CaIn$_2$P$_2$(0001) with an InSe(0001) (P6$_3$/mmc) overlayer
functional: r2SCAN+rVV10
closest atomic contact across the interface: 3.23 Å
interfacial dipole shift: 0.205 eV

AgInSe$_2$(103) with a Ti$_2$InN(0001) overlayer
functional: r2SCAN+rVV10
closest atomic contact across the interface: 2.51 Å
interfacial dipole shift: -0.422 eV

cubic CdS(100) with a ScS(100) overlayer
functional: r2SCAN+rVV10
closest atomic contact across the interface: 2.46 Å
interfacial dipole shift: -1.45 eV

SrN$_2$O$_6$(111) with a monoclinic MoO$_2$(010) overlayer
functional: r2SCAN+rVV10
closest atomic contact across the interface: 2.08 Å
interfacial dipole shift: 0.339 eV

InGaP$_2$(100) [zincblende (110)] with an Au(100) overlayer, fit 3
functional: r2SCAN+rVV10
closest atomic contact across the interface: 2.37 Å
interfacial dipole shift: 0.477 eV

TaRuSb(110) with a CoSi$_2$(110) overlayer
functional: r2SCAN+rVV10
closest atomic contact across the interface: 2.43 Å
interfacial dipole shift: 1.00 eV

Ge$_2$As$_2$Te$_5$(0001) with a HoRh(111) overlayer
functional: r2SCAN+rVV10
closest atomic contact across the interface: 2.65 Å
interfacial dipole shift: -1.91 eV

MgBr$_2$(0001) with a Cu(111) overlayer
functional: r2SCAN+rVV10
closest atomic contact across the interface: 3.16 Å
interfacial dipole shift: 0.853 eV